DFT results

tetragonal Fe₅Pt₄ (I4/mmm) was studied in r2SCAN meta-GGA, where its C_abs/V of a small sphere in water (400–700 nm) equals 12 μm²/μm³ and its C_abs/V of a small sphere in water (700–1350 nm) equals 4.6 μm²/μm³.

monoclinic Cs₃Pb₂US₆ (C2/m) was studied in r²SCAN+rVV10, where its dNN(U–S) equals 2.64 Å, its dNN(Pb–S) equals 2.97 Å and its dNN(Cs–S) equals 3.41 Å.

Within r2SCAN meta-GGA, monoclinic Zr₂Ta₄Al₃C₃ (C2/c) is found to have a formation energy of -0.70 eV per atom.

tetragonal ScAgAs₂ (P4/nmm) was studied in r2SCAN meta-GGA, where its electronic density of states at the Fermi level N(EF) equals 0.25 per eV per atom.

monoclinic Ca₃HfZr₂N₆ (C2/m) was studied in r2SCAN meta-GGA, where its average Bader charge of Ca equals 1.43 e, its average Bader charge of Hf equals 2.37 e, its average Bader charge of Zr equals 2.32 e and its average Bader charge of N equals -1.88 e.

monoclinic Sr₃Sc₂HfAs₆ (C2/m) was studied in HSE06 hybrid DFT, where its theoretical VBM–CBM gap equals 0.00 eV.

Within r²SCAN+rVV10, AlTe (P63/mmc) is found to have an energy spacing of the two uppermost valence bands of 0.95 eV.

Within r2SCAN meta-GGA, rhombohedral trimagnesium diphosphide (R3̄c) is found to have an average electron effective mass of 0.62 m_e.